K₈OSe₃ [Pm3̄m, cubic]
functional: DFT-HSE06
magnetization M: 0.0 μB per atom

Al₂O₂CN₂ [Cmc2₁, orthorhombic]
functional: r2SCAN+rVV10
magnetization M: 0.0 μB per atom

Th4Ge3Bi [R-3m]
functional: r2SCAN+rVV10
magnetization M: 0.0 μB per atom

Be₆Cd₂₇Tl₂S₃₅ [P1, triclinic]
functional: r2SCANh
magnetization M: 0.0 μB per atom

Nb₃HfO₆ [R3̄, rhombohedral]
functional: DFT-r2SCAN
magnetization M: 0.0 μB per atom

Fe₂YO₅ [P2₁/c, monoclinic]
functional: r2SCAN+U
magnetization M: 0.0 μB per atom

GeAs₂ [Pnnm, orthorhombic]
functional: DFT-r2SCAN
magnetization M: 0.0 μB per atom

α-Cu₂BaSe₂
functional: HSE06+D3
magnetization M: 0.0 μB per atom

Be₃Zn₂Te₅ [C2, monoclinic]
functional: DFT-r2SCAN
magnetization M: 0.0 μB per atom

BiCu3Mg2O6 [C2/m]
functional: DFT-HSE06
magnetization M: 0.0 μB per atom

Zn₉Ir₁₅Co₈ [P3m1, trigonal]
functional: DFT-r2SCAN
magnetization M: 0.7 μB per atom

In₄SrBa₅O₁₂ [Cmmm, orthorhombic]
functional: DFT-HSE06
magnetization M: 0.0 μB per atom